PBE gives KYGa2Sb2 (Pmm2, no. 25) a lattice parameter a of 4.153 Å, a b of 4.292 Å, a cell length c of 9.965 Å, a mass density of 4.777 g/cc, an average distance from each atom to its closest neighbor of 2.909 Å and a shortest Ga–X distance (X in the first shell) of 2.599 Å. PBE predicts that ZnGeNAs (P3m1, no. 156) (at 7.5 GPa) has a lattice parameter a of 3.439 Å, a cell length c of 6.238 Å, a mass density of 5.899 g/cc, an average distance from each atom to its closest neighbor of 2.099 Å, a shortest As–X distance (X in the first shell) of 2.374 Å and a first-shell As bond distance (max.) of 2.426 Å. In experiments on unstrained La (α-La type, P63/mmc), the density is 6.15 g/cm³ (298 K). PBEsol predicts that hcp La (-1.2% uniaxial strain along [11-20]) has a lattice parameter a of 3.647 Å, a cell length c of 5.988 Å, a mass density of 6.729 g/cc and an average Poisson strain of 0.315 %. PBEsol gives Ni2Cu2N (P4/mmm, no. 123) (-0.8% uniaxial strain along [110]) a lattice parameter a of 3.764 Å, a cell length c of 3.645 Å, a mass density of 8.311 g/cc, an average distance from each atom to its closest neighbor of 2.006 Å, a shortest Ni–X distance (X in the first shell) of 1.823 Å and a first-shell Ni bond distance (max.) of 2.679 Å. r2SCAN predicts that Hf2Ta3NbC6 (Pm, no. 6) has a lattice parameter a of 5.540 Å, a b of 3.197 Å, a cell length c of 7.821 Å, a mass density of 12.76 g/cc, an average distance from each atom to its closest neighbor of 2.245 Å and a cell angle beta (conventional cell) of 90.01 °. PBE predicts that Cu2TaNbS6 (Pmc21) has a lattice parameter a of 3.519 Å, a b of 11.98 Å, a cell length c of 9.624 Å, a mass density of 4.854 g/cc and an average distance from each atom to its closest neighbor of 2.292 Å. PBE predicts that IrCo2 (P3m1, no. 156) (-3% biaxial strain in the (0001) plane) has a lattice parameter a of 2.564 Å, a cell length c of 12.52 Å, a mass density of 14.45 g/cc, an average distance from each atom to its closest neighbor of 2.513 Å, a shortest Co–X distance (X in the first shell) of 2.456 Å and a first-shell Co bond distance (max.) of 2.626 Å. PBEsol predicts that BiInS3 (P21/m, no. 11) has a lattice parameter a of 6.537 Å, a b of 3.872 Å, a cell length c of 9.790 Å, a mass density of 5.630 g/cc, an average distance from each atom to its closest neighbor of 2.636 Å and a cell angle beta (conventional cell) of 91.44 °.